Calculated properties

[r2SCAN + a Boltzmann size-effect model] AlCTi₂ MAX phase, (10-11) top surface, current in that plane and perpendicular to [-12-10], single crystal with fully diffuse surfaces (remark: not checked against measurements; its bulk resistivity comes from a calculation that missed its lab check): thin-film resistivity at 295 K and 5 nm thickness = 71.8 μΩ-cm, thin-film resistivity at 295 K and 10 nm thickness = 52.1 μΩ-cm, thin-film resistivity at 295 K and 20 nm thickness = 41.6 μΩ-cm
[r2SCAN + a Boltzmann size-effect model] Au₃Zr (space group Pmmn), (110) top surface, current in that plane and perpendicular to [001], single crystal with fully diffuse surfaces, with the a axis shorter than b (remark: not checked against measurements; its bulk resistivity comes from a calculation that missed its lab check): thin-film resistivity at 295 K and 5 nm thickness = 34.6 μΩ-cm, thin-film resistivity at 295 K and 10 nm thickness = 29.5 μΩ-cm, thin-film resistivity at 295 K and 20 nm thickness = 27.0 μΩ-cm